First-principles data

Calculations on the ilmenite NbLiO3(0001) surface (4.7 Å thick) with optB88-vdW yield a surface formation energy of 0.52 J m⁻².
Calculations on the VTiGeSi3(100) surface (space group C2) (8.3 Å thick) with PET-OMAD-S (machine-learned potential) yield a surface formation energy of 1.92 J m⁻².
With PBEsol, we obtain for the rutile SnO2(100) surface (11.9 Å thick) a surface formation energy of 1.29 J m⁻².
With r2SCAN, we obtain for the baddeleyite-type TiO2(001) surface (7.5 Å thick) a surface formation energy of 0.86 J m⁻². Experiment gives TiO2 (rutile, P42/mnm) a mean surface energy of 2.2 J/m² (calorimetry).
With PBEsol, we obtain for the ordered PdGe0.5Si0.5(100) surface (space group P2_1) (14.8 Å thick) a surface formation energy of 0.83 J m⁻².
With SevenNet-l3i5 (machine-learned potential), we obtain for the (100) surface of gamma''-NbNi3 (space group I4/mmm) (5.4 Å film) a surface formation energy of 1.97 J m⁻².
Calculations on the (010) surface of PdTeSe (space group C2/m) (7.9 Å film) with RPBE (remark: doubtful: it includes the strain energy of another functional's geometry) yield a surface formation energy of 0.47 J m⁻².
Calculations on a (001) slab of naquite (FeSi) (6.6 Å thick) with PBEsol yield a surface formation energy of 2.53 J m⁻².
Calculations on the (010) surface of PdNiSi2 (space group P21/m) (5.1 Å film) with r2SCAN (remark: doubtful: it includes the strain energy of another functional's geometry) yield a surface formation energy of 1.54 J m⁻².
Calculations on the (110) surface of Fe2CoNi (space group P4/mmm) (4.1 Å film) with MACE-MPA-0 (machine-learned potential) yield a surface formation energy of 1.94 J m⁻².
With MS2, we obtain for the AlGa2P3(11-20) surface (space group P3m1) (7.7 Å thick) (remark: doubtful: it includes the strain energy of another functional's geometry) a surface formation energy of 0.93 J m⁻².
With PBEsol, we obtain for the CuAu3(111) surface (space group Pm-3m) (4.6 Å thick) a surface formation energy of 1.04 J m⁻².